Simulation summary

hexagonal gallium mononitride, Be–P complex (Be_i–P_N), charge +1, spin 1/2, about Cs symmetry, nucleus: Ga with 4 N at 1.94 to 2.09 Å and 1 Be at 2.40 Å, 2.4 Å from the atom with the most spin, mean of 2 alike by PBEsol on HSE06 geometries (remark: this charge is never the stable one; the isotropic part lacks core polarization) → isotropic hyperfine parameter a(⁶⁹Ga) 69.9 MHz, ⁶⁹Ga anisotropic hyperfine parameter b (A∥ = a + 2b) 11.9 MHz